Relaxed structures from a DFT study of Ge on As's site at the Ga core of the 90° Shockley partial in GaAs (F-43m)

They can include metastable forms and reference structures, such as a clean host or a free molecule. Learned potentials proposed many of the starting structures, and made any amorphous part.

The defect in the dipole's cell (As287Ga288Ge, charge +3), relaxed in r2SCAN:
576
Lattice="19.6274 -19.6999 0.0151 21.968 19.6999 -0.0305 0 0 16.0337" pbc="T T T"
As 20.429 -16.825 0.028
Ga 22.705 -15.977 0.035
As 15.68 -13.547 0.017
As 22.61 -13.525 0.021
Ga 17.997 -12.72 0.016
Ga 24.879 -12.648 0.016
As 10.983 -10.271 0.027
As 24.87 -10.211 0.003
Ga 13.319 -9.448 0.005
Ga 20.284 -9.437 0.002
Ga 29.509 -6.188 0.009
Ga 8.656 -6.074 0.026
As 29.569 -3.734 0.002
As 8.663 -3.581 0.036
Ga 3.837 -2.87 0.034
Ga 1.121 0.421 0.045
As 35.448 2.816 0.006
As 7.574 3.037 0.019
Ga 37.759 3.698 -0.004
As 16.663 6.131 -0.014
As 30.597 6.098 0.029
As 23.577 6.17 -0.014
Ga 32.937 6.94 0.002
Ga 25.913 6.985 -0.004
As 12.133 9.429 -0.017
As 19.012 9.415 -0.007
As 25.961 9.45 -0.003
Ga 14.434 10.215 0.017
Ga 21.315 10.254 -0.012
Ga 28.292 10.277 0.013
As 21.29 12.712 -0.011
As 28.296 12.756 0.002
Ga 16.7 13.464 -0.014
Ga 23.596 13.538 -0.008
As 23.498 15.996 -0.012
Ga 18.867 16.794 -0.017
As 3.478 -0.415 0.122
Ga 30.582 3.613 0.081
As 14.413 12.649 0.062
Ga 31.882 -3.014 0.211
Ga 7.707 0.634 0.153
As 32.44 -0.626 0.725
As 34.735 -0.622 1.742
Ga 10.88 0.653 1.799
As 12.279 -3.66 1.924
As 28.786 -0.471 1.935
As 14.992 -0.406 1.853
As 21.971 -0.413 1.939
Ga 17.351 0.408 1.921
Ga 24.326 0.434 1.906
As 16.986 -16.826 2.022
Ga 19.284 -15.987 2.031
As 19.166 -13.537 2.021
As 26.023 -13.449 2.018
Ga 14.471 -12.767 2.022
Ga 21.464 -12.707 2.023
As 14.47 -10.287 2.015
As 21.435 -10.254 2.007
As 28.296 -10.214 1.99
Ga 16.802 -9.458 2.009
Ga 30.612 -9.486 1.995
Ga 9.817 -9.413 2.033
Ga 23.73 -9.415 2.009
As 30.61 -7.065 2
As 16.85 -6.99 1.996
As 23.766 -6.966 1.995
As 9.84 -6.918 2.027
Ga 19.182 -6.166 1.993
Ga 26.069 -6.152 1.994
Ga 12.197 -6.128 1.98
As 5.076 -3.656 2.035
As 19.31 -3.705 1.981
As 26.164 -3.7 1.984
Ga 35.118 -3.039 2.006
Ga 14.663 -2.856 1.955
Ga 21.645 -2.861 1.976
Ga 28.472 -2.926 2.002
Ga 39.292 0.425 1.986
As 4.224 2.888 2.027
As 17.667 2.852 1.963
As 24.623 2.879 1.969
As 10.858 3.057 2.004
Ga 34.155 3.561 2.01
Ga 19.991 3.696 1.969
Ga 27.001 3.672 1.986
Ga 6.441 3.829 2.036
Ga 13.183 3.775 1.956
As 20.11 6.148 1.984
As 27.081 6.14 1.994
As 34.099 6.06 1.998
As 13.242 6.203 1.983
Ga 29.432 6.935 2.039
Ga 15.551 6.972 1.988
Ga 22.426 6.989 1.988
Ga 8.677 7.067 1.961
As 15.575 9.407 2.013
As 22.474 9.446 1.993
As 29.463 9.424 2.017
Ga 17.869 10.233 1.996
Ga 24.794 10.274 1.997
As 17.84 12.681 2
As 24.783 12.738 1.996
Ga 20.128 13.519 1.994
Ga 27.105 13.573 2.004
As 20.025 15.972 1.986
Ga 22.306 16.812 1.99
As 21.99 19.269 2.012
Ga 32.899 -6.296 2.108
Ga 7.412 -2.805 2.051
Ga 4.665 0.451 2.104
As 31.704 2.769 2.134
As 32.864 -3.869 2.236
As 7.125 -0.33 2.281
Ga 31.033 0.396 2.446
As 11.701 -0.397 3.838
Ga 11.157 -2.829 3.942
As 18.486 -0.425 3.932
As 38.093 -0.437 3.925
Ga 14.016 0.441 3.895
Ga 20.85 0.425 3.948
Ga 27.64 0.409 3.89
Ga 35.704 0.408 3.882
As 14.271 2.883 3.943
As 20.439 -16.828 4.035
As 15.676 -13.558 4.022
As 22.61 -13.536 4.03
Ga 17.994 -12.729 4.022
Ga 24.884 -12.683 4.037
As 10.982 -10.28 4.031
As 17.972 -10.271 4.011
As 24.855 -10.245 4.015
Ga 13.311 -9.434 4.018
Ga 20.286 -9.443 4.01
Ga 27.147 -9.445 4.001
As 20.329 -6.985 3.996
As 27.156 -7.019 3.998
As 13.343 -6.95 4.005
Ga 29.47 -6.322 4.004
Ga 15.692 -6.154 3.995
Ga 22.639 -6.147 3.997
Ga 8.678 -6.042 4.037
As 29.464 -3.911 3.991
As 36.252 -3.771 4.028
As 15.799 -3.682 3.979
As 22.759 -3.692 3.982
Ga 3.825 -2.879 4.032
Ga 18.171 -2.876 3.982
Ga 25.073 -2.863 3.983
As 25.336 -0.413 3.952
Ga 1.162 0.423 4.021
As 28.14 2.83 4.014
As 35.418 2.848 3.998
As 21.125 2.872 3.97
As 7.536 3.032 4.046
Ga 16.579 3.699 3.966
Ga 23.469 3.707 3.973
Ga 37.756 3.686 3.987
Ga 9.768 3.935 4.014
As 16.671 6.145 3.99
As 23.582 6.166 3.986
As 9.81 6.331 3.976
Ga 32.937 6.926 4.011
Ga 12.126 7.036 3.983
Ga 18.978 6.968 3.987
Ga 25.919 6.985 3.994
As 19.014 9.416 3.995
As 12.131 9.456 3.997
As 25.967 9.454 3.998
Ga 14.443 10.201 4.025
Ga 21.316 10.254 3.997
Ga 28.301 10.287 4.012
As 21.289 12.709 3.997
As 28.311 12.774 4.007
Ga 16.7 13.48 4.012
Ga 23.593 13.534 3.998
As 23.49 15.99 3.993
Ga 18.868 16.812 3.982
Ga 22.717 -15.983 4.052
As 8.698 -3.525 4.052
As 3.508 -0.418 4.07
Ga 30.566 3.605 4.129
As 30.591 6.09 4.072
As 14.431 12.626 4.07
Ga 31.676 -3.04 4.238
Ga 8.066 0.666 4.409
As 31.155 -0.637 4.765
Ga 10.301 0.712 5.458
As 28.848 -0.617 5.749
As 34.789 -0.487 5.929
As 15.053 -0.438 5.926
Ga 39.27 0.412 5.938
As 10.906 3.024 5.945
Ga 13.191 3.774 5.913
As 16.964 -16.837 6.025
Ga 19.27 -16.002 6.036
As 19.158 -13.549 6.029
Ga 14.509 -12.728 6.028
Ga 21.457 -12.718 6.033
As 14.49 -10.263 6.016
As 21.428 -10.265 6.017
As 28.295 -10.207 6.013
Ga 30.61 -9.471 6.022
Ga 9.818 -9.42 6.036
Ga 16.817 -9.445 6.012
Ga 23.722 -9.425 6.016
As 16.861 -6.982 5.993
As 23.754 -6.98 6.004
As 30.61 -7.045 6.03
As 9.833 -6.924 6.039
Ga 19.19 -6.162 5.997
Ga 26.057 -6.182 6.003
Ga 12.18 -6.102 6.017
As 5.022 -3.704 6.035
As 19.32 -3.703 5.978
As 26.127 -3.74 5.996
As 12.233 -3.603 6.023
Ga 28.43 -3.02 5.976
Ga 14.652 -2.896 6.008
Ga 21.653 -2.858 5.985
Ga 35.093 -2.949 6.016
Ga 7.329 -2.838 6.045
As 21.948 -0.409 5.967
Ga 17.436 0.419 5.959
Ga 24.281 0.446 5.969
As 4.219 2.884 6.05
As 17.682 2.867 5.975
As 24.6 2.887 5.988
Ga 20.011 3.7 5.98
Ga 26.965 3.698 5.989
Ga 34.235 3.677 6.04
As 34.152 6.138 6.014
As 13.25 6.201 5.978
As 20.114 6.152 5.991
As 27.068 6.158 6.006
Ga 15.556 6.979 5.994
Ga 22.432 6.982 5.993
Ga 29.415 6.962 6.048
Ga 8.67 7.072 5.995
As 15.578 9.412 6.027
As 22.47 9.437 6
As 29.455 9.44 6.025
Ga 17.877 10.226 6.001
Ga 24.789 10.256 6.003
As 17.852 12.669 6.004
As 24.764 12.716 6.003
Ga 20.132 13.529 5.999
Ga 27.081 13.537 6.007
As 20.028 15.985 5.991
Ga 22.313 16.822 5.997
As 22.007 19.281 5.986
As 26.025 -13.472 6.051
Ga 32.907 -6.286 6.085
Ga 4.511 0.432 6.125
As 31.905 2.817 6.149
Ga 6.456 3.794 6.065
As 32.877 -3.855 6.167
As 6.812 -0.415 6.195
Ga 32.558 0.438 6.457
As 10.426 -0.348 7.764
As 25.491 -0.41 7.911
Ga 27.892 0.423 7.882
Ga 35.945 0.382 7.885
Ga 14.411 0.65 7.948
Ga 9.814 3.855 7.948
As 20.428 -16.829 8.046
As 15.682 -13.554 8.033
As 22.612 -13.531 8.039
Ga 17.998 -12.725 8.033
Ga 24.882 -12.655 8.039
As 10.98 -10.272 8.044
As 17.973 -10.266 8.019
As 24.87 -10.215 8.022
Ga 13.315 -9.45 8.02
Ga 20.286 -9.439 8.019
Ga 27.165 -9.394 8.012
As 13.359 -6.972 7.998
As 20.33 -6.98 8.004
As 27.198 -6.957 8.012
Ga 15.708 -6.18 8.001
Ga 29.51 -6.188 8.026
Ga 8.616 -6.126 8.044
Ga 22.642 -6.142 8.006
As 36.245 -3.796 8.003
As 15.841 -3.715 7.982
As 22.766 -3.683 7.992
As 29.569 -3.734 8.019
Ga 18.201 -2.886 7.986
Ga 25.085 -2.85 7.994
Ga 10.87 -2.814 7.966
As 18.523 -0.435 7.964
As 38.248 -0.443 7.977
Ga 20.852 0.428 7.97
As 35.447 2.814 8.023
As 7.612 2.901 8.035
As 21.128 2.874 7.988
As 28.174 2.859 7.972
As 14.275 3.027 7.974
Ga 16.63 3.749 7.985
Ga 23.466 3.715 7.993
Ga 37.759 3.692 8.013
As 30.595 6.097 8.046
As 16.687 6.18 8.002
As 23.575 6.168 8.003
As 9.819 6.268 7.982
Ga 32.936 6.938 8.019
Ga 12.126 7.004 7.986
Ga 18.997 6.986 7.999
Ga 25.91 6.978 8.013
As 12.135 9.426 8
As 19.02 9.431 8.009
As 25.951 9.44 8.014
Ga 14.435 10.215 8.034
Ga 21.322 10.261 8.005
Ga 28.28 10.256 8.031
As 21.291 12.716 8.006
As 28.264 12.727 8.02
Ga 16.701 13.464 8.002
Ga 23.595 13.538 8.009
As 23.493 15.995 8.005
Ga 18.869 16.794 8
Ga 22.706 -15.985 8.057
As 8.543 -3.652 8.057
Ga 3.828 -2.87 8.052
As 3.476 -0.417 8.143
Ga 1.123 0.417 8.065
Ga 30.581 3.613 8.097
As 14.413 12.65 8.078
Ga 31.883 -3.014 8.227
Ga 7.987 0.439 8.156
As 32.44 -0.627 8.742
As 34.735 -0.623 9.759
Ga 11.044 0.691 9.82
As 12.237 -3.621 9.908
Ga 24.327 0.435 9.926
As 16.984 -16.829 10.039
Ga 19.281 -15.989 10.048
As 19.166 -13.539 10.038
As 26.03 -13.486 10.024
Ga 14.471 -12.773 10.035
Ga 21.463 -12.708 10.038
As 14.473 -10.295 10.023
As 21.435 -10.255 10.024
As 28.294 -10.214 10.007
Ga 16.804 -9.464 10.023
Ga 30.611 -9.489 10.012
Ga 23.729 -9.412 10.023
As 30.61 -7.067 10.016
As 16.855 -6.996 10.01
As 23.766 -6.963 10.012
As 9.829 -6.922 10.044
Ga 19.186 -6.169 10.008
Ga 26.069 -6.15 10.012
Ga 12.18 -6.114 9.976
As 19.319 -3.706 9.996
As 26.165 -3.699 10.002
Ga 35.119 -3.041 10.023
Ga 14.655 -2.894 9.952
Ga 21.652 -2.858 9.993
Ga 28.473 -2.925 10.019
As 28.785 -0.47 9.952
As 15.085 -0.436 9.97
As 21.972 -0.41 9.963
Ga 17.451 0.422 9.966
Ga 39.293 0.423 10.005
As 4.233 2.878 10.041
As 17.685 2.87 9.991
As 24.622 2.879 9.988
As 10.882 3.075 9.992
Ga 34.154 3.559 10.027
Ga 20.011 3.704 9.992
Ga 27.001 3.672 10.005
Ga 6.471 3.776 10.015
Ga 13.199 3.799 10.034
As 27.08 6.139 10.012
As 34.098 6.058 10.015
As 13.25 6.22 10.003
As 20.117 6.155 10.004
Ga 15.562 6.982 10.015
Ga 22.432 6.991 10.007
Ga 8.668 7.067 9.976
As 15.578 9.415 10.032
As 22.474 9.447 10.012
As 29.46 9.421 10.035
Ga 17.873 10.237 10.016
Ga 24.792 10.271 10.016
As 17.842 12.684 10.019
As 24.776 12.734 10.016
Ga 20.129 13.52 10.013
Ga 27.095 13.566 10.027
As 20.026 15.973 10.006
Ga 22.307 16.812 10.011
As 21.99 19.269 10.031
Ga 9.816 -9.418 10.053
Ga 32.899 -6.298 10.126
As 5.053 -3.667 10.059
Ga 7.37 -2.792 10.102
Ga 4.683 0.439 10.122
Ga 29.431 6.933 10.057
As 31.703 2.768 10.151
As 32.864 -3.87 10.252
As 7.094 -0.327 10.29
Ga 31.032 0.396 10.462
As 11.744 -0.408 11.834
As 38.092 -0.437 11.943
Ga 27.64 0.409 11.908
Ga 35.704 0.408 11.899
As 15.675 -13.558 12.038
As 22.61 -13.537 12.043
Ga 17.993 -12.729 12.038
Ga 24.885 -12.686 12.03
As 10.982 -10.281 12.049
As 17.971 -10.271 12.028
As 24.855 -10.248 12.023
Ga 13.313 -9.44 12.019
Ga 20.285 -9.442 12.025
Ga 27.147 -9.446 12.017
As 13.346 -6.958 11.991
As 20.329 -6.985 12.013
As 27.156 -7.019 12.015
Ga 29.47 -6.323 12.02
Ga 15.694 -6.158 12.004
Ga 22.638 -6.145 12.013
As 29.464 -3.911 12.008
As 36.251 -3.772 12.047
As 15.804 -3.687 11.983
As 22.758 -3.691 12.001
Ga 18.174 -2.877 11.989
Ga 25.073 -2.862 12.001
Ga 11.168 -2.843 11.974
As 18.495 -0.426 11.996
As 25.335 -0.412 11.972
Ga 1.162 0.422 12.043
Ga 14.041 0.447 11.986
Ga 20.856 0.425 11.98
As 28.139 2.83 12.032
As 35.417 2.847 12.015
As 14.275 2.889 11.998
As 21.126 2.873 11.997
As 7.548 3.008 12.05
Ga 16.583 3.702 12.001
Ga 23.47 3.708 11.995
Ga 37.755 3.686 12.003
Ga 9.771 3.924 12.037
As 16.673 6.147 12.015
As 23.583 6.166 12.007
As 9.814 6.322 11.98
Ga 32.937 6.925 12.028
Ga 12.126 7.037 12.009
Ga 18.98 6.969 12.008
Ga 25.919 6.986 12.013
As 19.015 9.417 12.015
As 12.13 9.458 12.015
As 25.968 9.455 12.017
Ga 14.443 10.201 12.046
Ga 21.316 10.255 12.016
Ga 28.301 10.288 12.031
As 21.289 12.709 12.017
As 28.313 12.776 12.026
Ga 16.7 13.48 12.031
Ga 23.593 13.534 12.019
As 23.49 15.99 12.017
Ga 18.867 16.812 12.001
As 20.439 -16.828 12.05
Ga 22.717 -15.985 12.055
Ga 8.68 -6.039 12.06
As 8.702 -3.52 12.072
Ga 3.823 -2.876 12.059
As 3.504 -0.416 12.085
Ga 30.565 3.605 12.147
As 30.59 6.09 12.09
As 14.431 12.626 12.088
Ga 31.675 -3.04 12.254
Ga 8.13 0.642 12.396
As 31.154 -0.637 12.781
Ga 10.335 0.641 13.538
As 28.848 -0.618 13.766
As 34.788 -0.486 13.946
As 10.901 3.002 13.947
As 16.963 -16.834 14.042
As 19.157 -13.547 14.045
Ga 14.508 -12.724 14.043
Ga 21.457 -12.717 14.045
As 14.488 -10.259 14.028
As 21.427 -10.264 14.033
As 28.297 -10.212 14.027
Ga 30.61 -9.469 14.04
Ga 16.814 -9.441 14.027
Ga 23.722 -9.427 14.027
As 16.856 -6.979 14.01
As 23.754 -6.981 14.019
As 30.609 -7.043 14.047
Ga 19.186 -6.16 14.012
Ga 26.056 -6.183 14.019
Ga 12.202 -6.134 14.01
As 12.282 -3.666 14.01
As 19.312 -3.702 13.996
As 26.126 -3.741 14.014
Ga 28.429 -3.021 13.993
Ga 14.665 -2.872 14.002
Ga 21.646 -2.86 14.002
Ga 35.092 -2.948 14.033
As 15.003 -0.418 14.03
As 21.948 -0.411 13.995
Ga 17.365 0.409 14.008
Ga 24.28 0.445 13.99
Ga 39.267 0.414 13.957
As 17.668 2.853 14.006
As 24.601 2.887 14.008
Ga 19.994 3.694 14.004
Ga 26.965 3.699 14.008
Ga 6.439 3.825 14.031
Ga 13.184 3.77 13.991
As 20.11 6.147 14.012
As 34.153 6.139 14.031
As 13.247 6.198 13.998
As 27.069 6.159 14.025
Ga 15.551 6.973 14.023
Ga 22.428 6.981 14.012
Ga 8.678 7.066 14.005
As 15.578 9.408 14.046
As 22.472 9.438 14.018
As 29.457 9.442 14.042
Ga 17.875 10.224 14.021
Ga 24.792 10.261 14.022
As 17.852 12.667 14.022
As 24.773 12.722 14.022
Ga 20.131 13.528 14.018
Ga 27.092 13.549 14.029
As 20.027 15.985 14.01
Ga 22.31 16.822 14.017
As 22.002 19.282 14.004
Ga 19.27 -16 14.05
As 26.022 -13.451 14.052
Ga 9.818 -9.417 14.055
As 9.845 -6.922 14.054
Ga 32.907 -6.286 14.102
As 5.047 -3.689 14.057
Ga 7.37 -2.838 14.095
Ga 4.51 0.436 14.135
As 4.215 2.889 14.059
Ga 34.235 3.678 14.057
Ga 29.415 6.964 14.066
As 32.876 -3.854 14.183
As 6.838 -0.401 14.195
As 31.906 2.818 14.166
Ga 32.557 0.438 14.474
Ge 11.185 -0.342 15.675
As 25.493 -0.412 15.929
Ga 13.68 0.45 15.936
Ga 27.893 0.422 15.899
Ga 35.944 0.384 15.902
As 17.97 -10.261 16.037
Ga 27.168 -9.398 16.027
As 13.363 -6.977 16.018
As 20.325 -6.978 16.022
As 27.198 -6.959 16.027
Ga 15.705 -6.167 16.019
Ga 22.639 -6.145 16.023
As 36.243 -3.796 16.02
As 15.828 -3.706 16.001
As 22.762 -3.686 16.009
Ga 18.183 -2.885 16.003
Ga 25.081 -2.852 16.01
Ga 11.061 -2.763 15.983
As 18.501 -0.436 15.987
As 38.246 -0.442 15.995
Ga 20.831 0.425 15.991
As 14.222 2.872 15.989
As 21.123 2.871 16.005
As 28.175 2.858 15.989
Ga 16.542 3.682 16.004
Ga 23.462 3.716 16.01
Ga 9.852 3.844 15.971
As 9.82 6.262 15.997
Ga 12.127 7.007 16.004
Ga 18.97 6.964 16.016
